SrIrP (P213), r2SCAN structure | r2SCAN with spin–orbit coupling + Boltzmann transport with a constant mean free path (remark: not checked against measurements) | transverse orbital magnetoresistance Δρ/ρ (averaged over three axes, with field times mean free path at 100 T nm): 1.1 % | transverse orbital magnetoresistance Δρ/ρ (averaged over three axes, with field times mean free path at 1000 T nm): 44 % | longitudinal orbital magnetoresistance Δρ/ρ (averaged over three axes, with field times mean free path at 100 T nm): 0.33 % | longitudinal orbital magnetoresistance Δρ/ρ (averaged over three axes, with field times mean free path at 1000 T nm): 6.9 %
Sr3In11 (Immm, #71), r2SCAN-optimized geometry with lattice parameters a < b < c | HSE06 + Boltzmann transport with a constant mean free path (remark: not checked against measurements) | transverse orbital magnetoresistance Δρ/ρ (averaged over three axes, with field times mean free path at 100 T nm): 6.1 % | transverse orbital magnetoresistance Δρ/ρ (averaged over three axes, with field times mean free path at 1000 T nm): 110 % | longitudinal orbital magnetoresistance Δρ/ρ (averaged over three axes, with field times mean free path at 100 T nm): 3.3 % | longitudinal orbital magnetoresistance Δρ/ρ (averaged over three axes, with field times mean free path at 1000 T nm): 42 %
Lu2Ni2In (Cmmm), r2SCAN structure, axes c < a < b | HSE06 + Boltzmann transport with a constant mean free path (remark: not checked against measurements) | transverse orbital magnetoresistance Δρ/ρ (averaged over three axes, with field times mean free path at 100 T nm): 2.2 % | transverse orbital magnetoresistance Δρ/ρ (averaged over three axes, with field times mean free path at 1000 T nm): 48 % | longitudinal orbital magnetoresistance Δρ/ρ (averaged over three axes, with field times mean free path at 100 T nm): 0.73 % | longitudinal orbital magnetoresistance Δρ/ρ (averaged over three axes, with field times mean free path at 1000 T nm): 15 %
Hf2Ag (I4/mmm, #139), r²SCAN geometry | LAK + Boltzmann transport with a constant mean free path (remark: not checked against measurements) | transverse orbital magnetoresistance Δρ/ρ (averaged over three axes, with field times mean free path at 100 T nm): 0.41 % | transverse orbital magnetoresistance Δρ/ρ (averaged over three axes, with field times mean free path at 1000 T nm): 20 % | longitudinal orbital magnetoresistance Δρ/ρ (averaged over three axes, with field times mean free path at 100 T nm): 0.41 % | longitudinal orbital magnetoresistance Δρ/ρ (averaged over three axes, with field times mean free path at 1000 T nm): 16 %
YRhSi (Pnma, #62), relaxed using the r2SCAN functional, b the shortest axis and c the longest | r2SCAN + Boltzmann transport with a constant mean free path (remark: not checked against measurements) | transverse orbital magnetoresistance Δρ/ρ (averaged over three axes, with field times mean free path at 100 T nm): 0.50 % | transverse orbital magnetoresistance Δρ/ρ (averaged over three axes, with field times mean free path at 1000 T nm): 20 % | longitudinal orbital magnetoresistance Δρ/ρ (averaged over three axes, with field times mean free path at 100 T nm): 0.24 % | longitudinal orbital magnetoresistance Δρ/ρ (averaged over three axes, with field times mean free path at 1000 T nm): 9.6 %
LuAgSn (P6_3mc, #186), r²SCAN geometry | LAK + Boltzmann transport with a constant mean free path (remark: not checked against measurements) | transverse orbital magnetoresistance Δρ/ρ (averaged over three axes, with field times mean free path at 100 T nm): 0.95 % | transverse orbital magnetoresistance Δρ/ρ (averaged over three axes, with field times mean free path at 1000 T nm): 65 % | longitudinal orbital magnetoresistance Δρ/ρ (averaged over three axes, with field times mean free path at 100 T nm): 0.13 % | longitudinal orbital magnetoresistance Δρ/ρ (averaged over three axes, with field times mean free path at 1000 T nm): 5.0 %
φ-AgIn2, r²SCAN geometry | HSE06 + Boltzmann transport with a constant mean free path (remark: not checked against measurements) | transverse orbital magnetoresistance Δρ/ρ (averaged over three axes, with field times mean free path at 100 T nm): 3.6 % | transverse orbital magnetoresistance Δρ/ρ (averaged over three axes, with field times mean free path at 1000 T nm): 76 % | longitudinal orbital magnetoresistance Δρ/ρ (averaged over three axes, with field times mean free path at 100 T nm): 2.1 % | longitudinal orbital magnetoresistance Δρ/ρ (averaged over three axes, with field times mean free path at 1000 T nm): 33 %
Ca2Pt2Cd (Immm, #71), r2SCAN-optimized geometry with lattice parameters a < b < c | r2SCAN with spin–orbit coupling + Boltzmann transport with a constant mean free path (remark: not checked against measurements) | transverse orbital magnetoresistance Δρ/ρ (averaged over three axes, with field times mean free path at 100 T nm): 0.68 % | transverse orbital magnetoresistance Δρ/ρ (averaged over three axes, with field times mean free path at 1000 T nm): 25 % | longitudinal orbital magnetoresistance Δρ/ρ (averaged over three axes, with field times mean free path at 100 T nm): 0.17 % | longitudinal orbital magnetoresistance Δρ/ρ (averaged over three axes, with field times mean free path at 1000 T nm): 6.0 %
RhSn (P2_13, #198), r²SCAN geometry | HSE06 + Boltzmann transport with a constant mean free path (remark: not checked against measurements) | transverse orbital magnetoresistance Δρ/ρ (averaged over three axes, with field times mean free path at 100 T nm): 2.6 % | transverse orbital magnetoresistance Δρ/ρ (averaged over three axes, with field times mean free path at 1000 T nm): 120 % | longitudinal orbital magnetoresistance Δρ/ρ (averaged over three axes, with field times mean free path at 100 T nm): 0.51 % | longitudinal orbital magnetoresistance Δρ/ρ (averaged over three axes, with field times mean free path at 1000 T nm): 11 %
LaCuSb2 (P4/nmm, #129), r²SCAN geometry | PBEsol + Boltzmann transport with a constant mean free path (remark: not checked against measurements; without dispersion, so weakly bound layers or chains may lie too far apart) | transverse orbital magnetoresistance Δρ/ρ (averaged over three axes, with field times mean free path at 100 T nm): 2.4 % | transverse orbital magnetoresistance Δρ/ρ (averaged over three axes, with field times mean free path at 1000 T nm): 68 % | longitudinal orbital magnetoresistance Δρ/ρ (averaged over three axes, with field times mean free path at 100 T nm): 1.4 % | longitudinal orbital magnetoresistance Δρ/ρ (averaged over three axes, with field times mean free path at 1000 T nm): 27 %
Heusler Ni2ZrIn (Fm-3m, #225), r²SCAN geometry | r2SCAN with spin–orbit coupling + Boltzmann transport with a constant mean free path (remark: not checked against measurements) | transverse orbital magnetoresistance Δρ/ρ (averaged over three axes, with field times mean free path at 100 T nm): 1.5 % | transverse orbital magnetoresistance Δρ/ρ (averaged over three axes, with field times mean free path at 1000 T nm): 43 % | longitudinal orbital magnetoresistance Δρ/ρ (averaged over three axes, with field times mean free path at 100 T nm): 1.0 % | longitudinal orbital magnetoresistance Δρ/ρ (averaged over three axes, with field times mean free path at 1000 T nm): 17 %
MgPt5P (P4/mmm), r2SCAN structure | r2SCAN with spin–orbit coupling + Boltzmann transport with a constant mean free path (remark: not checked against measurements) | transverse orbital magnetoresistance Δρ/ρ (averaged over three axes, with field times mean free path at 100 T nm): 0.96 % | transverse orbital magnetoresistance Δρ/ρ (averaged over three axes, with field times mean free path at 1000 T nm): 28 % | longitudinal orbital magnetoresistance Δρ/ρ (averaged over three axes, with field times mean free path at 100 T nm): 0.26 % | longitudinal orbital magnetoresistance Δρ/ρ (averaged over three axes, with field times mean free path at 1000 T nm): 10 %
Zr5Sn3Si (P63/mcm), r2SCAN structure | LAK + Boltzmann transport with a constant mean free path (remark: not checked against measurements) | transverse orbital magnetoresistance Δρ/ρ (averaged over three axes, with field times mean free path at 100 T nm): 4.0 % | transverse orbital magnetoresistance Δρ/ρ (averaged over three axes, with field times mean free path at 1000 T nm): 79 % | longitudinal orbital magnetoresistance Δρ/ρ (averaged over three axes, with field times mean free path at 100 T nm): 1.9 % | longitudinal orbital magnetoresistance Δρ/ρ (averaged over three axes, with field times mean free path at 1000 T nm): 24 %
LuRuGe (Pnma), r2SCAN structure, axes b < a < c | HSE06 + Boltzmann transport with a constant mean free path (remark: not checked against measurements) | transverse orbital magnetoresistance Δρ/ρ (averaged over three axes, with field times mean free path at 100 T nm): 1.4 % | transverse orbital magnetoresistance Δρ/ρ (averaged over three axes, with field times mean free path at 1000 T nm): 43 % | longitudinal orbital magnetoresistance Δρ/ρ (averaged over three axes, with field times mean free path at 100 T nm): 0.72 % | longitudinal orbital magnetoresistance Δρ/ρ (averaged over three axes, with field times mean free path at 1000 T nm): 16 %
CsRh2As2 (I4/mmm, #139), r²SCAN geometry | LAK + Boltzmann transport with a constant mean free path (remark: not checked against measurements) | transverse orbital magnetoresistance Δρ/ρ (averaged over three axes, with field times mean free path at 100 T nm): 1.3 % | transverse orbital magnetoresistance Δρ/ρ (averaged over three axes, with field times mean free path at 1000 T nm): 37 % | longitudinal orbital magnetoresistance Δρ/ρ (averaged over three axes, with field times mean free path at 100 T nm): 0.24 % | longitudinal orbital magnetoresistance Δρ/ρ (averaged over three axes, with field times mean free path at 1000 T nm): 11 %
CaPtSi (P2_1/c, #14), relaxed using the r2SCAN functional, b the shortest axis and c the longest | r2SCAN with spin–orbit coupling + Boltzmann transport with a constant mean free path (remark: not checked against measurements) | transverse orbital magnetoresistance Δρ/ρ (averaged over three axes, with field times mean free path at 100 T nm): 1.4 % | transverse orbital magnetoresistance Δρ/ρ (averaged over three axes, with field times mean free path at 1000 T nm): 59 % | longitudinal orbital magnetoresistance Δρ/ρ (averaged over three axes, with field times mean free path at 100 T nm): 0.47 % | longitudinal orbital magnetoresistance Δρ/ρ (averaged over three axes, with field times mean free path at 1000 T nm): 12 %
HfNiGa (P-62m, #189), r²SCAN geometry | r2SCAN + Boltzmann transport with a constant mean free path (remark: not checked against measurements) | transverse orbital magnetoresistance Δρ/ρ (averaged over three axes, with field times mean free path at 100 T nm): 0.92 % | transverse orbital magnetoresistance Δρ/ρ (averaged over three axes, with field times mean free path at 1000 T nm): 44 % | longitudinal orbital magnetoresistance Δρ/ρ (averaged over three axes, with field times mean free path at 100 T nm): 0.46 % | longitudinal orbital magnetoresistance Δρ/ρ (averaged over three axes, with field times mean free path at 1000 T nm): 22 %
perovskite CaNiH3, r²SCAN geometry | LAK + Boltzmann transport with a constant mean free path (remark: not checked against measurements) | transverse orbital magnetoresistance Δρ/ρ (averaged over three axes, with field times mean free path at 100 T nm): 0.34 % | transverse orbital magnetoresistance Δρ/ρ (averaged over three axes, with field times mean free path at 1000 T nm): 13 % | longitudinal orbital magnetoresistance Δρ/ρ (averaged over three axes, with field times mean free path at 100 T nm): 0.058 % | longitudinal orbital magnetoresistance Δρ/ρ (averaged over three axes, with field times mean free path at 1000 T nm): 0.91 %
Sr7Au3 (P6_3mc, #186), r²SCAN geometry | r2SCAN + Boltzmann transport with a constant mean free path (remark: not checked against measurements) | transverse orbital magnetoresistance Δρ/ρ (averaged over three axes, with field times mean free path at 100 T nm): 4.6 % | transverse orbital magnetoresistance Δρ/ρ (averaged over three axes, with field times mean free path at 1000 T nm): 90 % | longitudinal orbital magnetoresistance Δρ/ρ (averaged over three axes, with field times mean free path at 100 T nm): 1.7 % | longitudinal orbital magnetoresistance Δρ/ρ (averaged over three axes, with field times mean free path at 1000 T nm): 23 %
BaNi2P4 (I4/mmm, #139), r²SCAN geometry | r2SCAN with spin–orbit coupling + Boltzmann transport with a constant mean free path (remark: not checked against measurements) | transverse orbital magnetoresistance Δρ/ρ (averaged over three axes, with field times mean free path at 100 T nm): 2.3 % | transverse orbital magnetoresistance Δρ/ρ (averaged over three axes, with field times mean free path at 1000 T nm): 61 % | longitudinal orbital magnetoresistance Δρ/ρ (averaged over three axes, with field times mean free path at 100 T nm): 0.93 % | longitudinal orbital magnetoresistance Δρ/ρ (averaged over three axes, with field times mean free path at 1000 T nm): 15 %
Hg2AsF6 (C2/m, #12), r2SCAN-optimized geometry with lattice parameters a < c < b | r2SCAN + Boltzmann transport with a constant mean free path (remark: not checked against measurements; without dispersion, so weakly bound layers or chains may lie too far apart) | transverse orbital magnetoresistance Δρ/ρ (averaged over three axes, with field times mean free path at 100 T nm): 0.22 % | transverse orbital magnetoresistance Δρ/ρ (averaged over three axes, with field times mean free path at 1000 T nm): 22 % | longitudinal orbital magnetoresistance Δρ/ρ (averaged over three axes, with field times mean free path at 100 T nm): 0.009 % | longitudinal orbital magnetoresistance Δρ/ρ (averaged over three axes, with field times mean free path at 1000 T nm): 0.51 %
SrPb3 (Pm-3m), r2SCAN structure | r2SCAN + Boltzmann transport with a constant mean free path (remark: not checked against measurements; the lattice has imaginary phonons at 295 K in one or more functionals) | transverse orbital magnetoresistance Δρ/ρ (averaged over three axes, with field times mean free path at 100 T nm): 7.5 % | transverse orbital magnetoresistance Δρ/ρ (averaged over three axes, with field times mean free path at 1000 T nm): 150 % | longitudinal orbital magnetoresistance Δρ/ρ (averaged over three axes, with field times mean free path at 100 T nm): 2.6 % | longitudinal orbital magnetoresistance Δρ/ρ (averaged over three axes, with field times mean free path at 1000 T nm): 21 %
C14 Laves phase Na2Ba, r²SCAN geometry | PBEsol + Boltzmann transport with a constant mean free path (remark: not checked against measurements; a lower, magnetic state may exist) | transverse orbital magnetoresistance Δρ/ρ (averaged over three axes, with field times mean free path at 100 T nm): 5.5 % | transverse orbital magnetoresistance Δρ/ρ (averaged over three axes, with field times mean free path at 1000 T nm): 110 % | longitudinal orbital magnetoresistance Δρ/ρ (averaged over three axes, with field times mean free path at 100 T nm): 2.5 % | longitudinal orbital magnetoresistance Δρ/ρ (averaged over three axes, with field times mean free path at 1000 T nm): 28 %
ZrBe2 (P6/mmm, #191), r²SCAN geometry | PBEsol + Boltzmann transport with a constant mean free path (remark: not checked against measurements; the lattice has imaginary phonons at 295 K in one or more functionals) | transverse orbital magnetoresistance Δρ/ρ (averaged over three axes, with field times mean free path at 100 T nm): 0.28 % | transverse orbital magnetoresistance Δρ/ρ (averaged over three axes, with field times mean free path at 1000 T nm): 13 % | longitudinal orbital magnetoresistance Δρ/ρ (averaged over three axes, with field times mean free path at 100 T nm): 0.10 % | longitudinal orbital magnetoresistance Δρ/ρ (averaged over three axes, with field times mean free path at 1000 T nm): 4.5 %